Ti₃SnO₈ (Cmmm) / r²SCAN+U / bulk modulus 227 GPa